Simulation summary

1. Ag-In compound AgIn₅ (space group P4/mmm), (110) facet, slab thickness = 6.9 Å: r2SCAN workfunction 4.1 eV
2. ordered AlP₀.₇₅As₀.₂₅ (space group Amm2), neutral phosphorus vacancy (site 3 of 4), 32-site supercell: PBEsol+D3 (remark: doubtful: the k-mesh, or the interpolation on it, may be too coarse) net magnetic moment of the simulation cell (spin only) 1 μB, highest spin magnetic moment among all atomic sites 0.199 μB
3. indium gallium antimonide (In₅GaSb₆) (space group Cm), antimony-site bismuth (site 4 of 6), substituted fraction x = 1/18: vdW-DF2 calculated ε(lowest unoccupied) − ε(highest occupied) 0.000 eV
4. CuGaW2O8 (space group C2/c): HSE06 calculated max. energy gap near EF 1.765 eV, calculated ε(lowest unoccupied) − ε(highest occupied) 1.765 eV
5. NiB (space group Cmcm), Se substituting for B, 1 in 12: r2SCAN+rVV10 energy of substitution 4.5 eV
6. BaLaO (space group P4/nmm), Se substituting for O, 1 in 8: PBEsol (remark: doubtful: a reported test of magnetic order or of stability may not show what is said of it) density of electronic states g(E) within roughly 0.4 eV on either side of the Fermi level 1.119 states/eV per atom
7. Cd₄Hg₂Se₃Te₃ (space group P3m1), neutral tellurium on the selenium site (site 1 of 3), 36-atom supercell, referenced to the pure elements: HSE06 (remark: doubtful: it includes the strain energy of another functional's geometry) ΔEf 0.2 eV
8. platinum silicide (Pt₃Si) (space group Pnma), platinum-site gold (10-fold site), 4.17% Au doping: MS0 density of electronic states g(E) within roughly 0.4 eV on either side of the Fermi level 0.335 states/eV per atom
9. Sr2MgZn (space group R3m), (11-20) surface, 9.5 Å film: HSE06 calculated energy gap 0.0 eV
10. SiO₂ (space group I-42d), silicon-site gold, substituted fraction x = 1/16: LDA (remark: doubtful: it includes the strain energy of another functional's geometry) energy of substitution 12.0 eV
11. ordered CdS₀.₂Se₀.₄Te₀.₄ (010) surface (space group Cm), slab thickness = 4.4 Å: PBEsol surface energy σ 0.3 J m⁻²
12. zinc oxide (ZnO) (space group Pm-3n), oxygen-site nitrogen, substituted fraction x = 1/12: AM05 net magnetic moment of the simulation cell (spin only) 0.983 μB, highest spin magnetic moment among all atomic sites 0.405 μB